crystal  symmetry  theory  result
PtI2 (platinum(II) iodide)  R-3  an optimally tuned hybrid (PBE-based, with a spin-orbit correction)  computed excess of the least direct gap over the band gap, by the optimally tuned hybrid 0.09 eV
alpha-lanthanum sulfide  -  an optimally tuned hybrid (PBE-based, with a spin-orbit correction)  computed excess of the least direct gap over the band gap, by the optimally tuned hybrid 0.00 eV
BeO  P63mc  an optimally tuned hybrid (PBE-based)  computed excess of the least direct gap over the band gap, by the optimally tuned hybrid 0.00 eV; tuned share of exact exchange at short range 37.1 %; spread of the Wannier function that it's tuned on 0.81 Å²
La2HfN2Se2  I4/mmm  an optimally tuned hybrid (PBE-based, with a spin-orbit correction)  computed excess of the least direct gap over the band gap, by the optimally tuned hybrid 0.00 eV
K3P (potassium phosphide)  P63/mmc  an optimally tuned hybrid (PBE-based)  computed excess of the least direct gap over the band gap, by the optimally tuned hybrid 0.07 eV; tuned share of exact exchange at short range 25.4 %; spread of the Wannier function that it's tuned on 3.62 Å²
KYGeS4  P21  an optimally tuned hybrid (PBE-based, with a spin-orbit correction)  computed excess of the least direct gap over the band gap, by the optimally tuned hybrid 0.11 eV
HgGa2Se4  I-42m  an optimally tuned hybrid (PBE-based, with a spin-orbit correction)  computed excess of the least direct gap over the band gap, by the optimally tuned hybrid 0.00 eV
Rb2CuInI6  P1  an optimally tuned hybrid (PBE-based, with a spin-orbit correction)  computed excess of the least direct gap over the band gap, by the optimally tuned hybrid 0.08 eV
ScHf3N5  Cm  an optimally tuned hybrid (PBE-based, with a spin-orbit correction)  computed excess of the least direct gap over the band gap, by the optimally tuned hybrid 0.44 eV
phoenicochroite (basic lead chromate)  -  an optimally tuned hybrid (PBE-based, with a spin-orbit correction)  computed excess of the least direct gap over the band gap, by the optimally tuned hybrid 0.33 eV
WO2(TeO3)  C2  an optimally tuned hybrid (PBE-based, with a spin-orbit correction)  computed excess of the least direct gap over the band gap, by the optimally tuned hybrid 0.09 eV
elpasolite Rb2NaAlF6  Fm-3m  an optimally tuned hybrid (PBE-based, with a spin-orbit correction)  computed excess of the least direct gap over the band gap, by the optimally tuned hybrid 0.00 eV